Calculated properties

| formula | symmetry | system | functional | remark | result |
|---|---|---|---|---|---|
| HfPtSe4 | C2/m | +2% biaxial strain in the (100) plane | rev-vdW-DF2 | - | volume 23.9 Å³/atom |
| CrO | P42/mmc | - | SCAN | - | net spin moment 0.00 μ_B/atom |
| half-Heusler TiNiSn | - | - | rev-vdW-DF2 | - | theoretical min. direct gap 1.148 eV |
| GeSi2O6 | C2 | +1.2% uniaxial strain along [001] | PET-OMAD-S (machine-learned potential) | - | volume 13.2 Å³/atom |
| KNO3 | Pmmn | started as P21/c | PBE | doubtful: it includes the strain energy of another functional's geometry | energy difference ΔE with respect to the Pnma phase 36.53 meV atom⁻¹ |
| cubic Ni4N | - | - | PET-OMat-S (machine-learned potential) | - | volume 10.3 Å³/atom |
| Al3Sb2As | P3m1 | - | r2SCAN | - | hole effective mass m_h* harmonically averaged over directions 0.210 m0 |
| Sn2Cd4Se3Te3 | Cm | - | PBEsol | - | d_avg (Cd site to first-shell neighbours) 2.919 Å |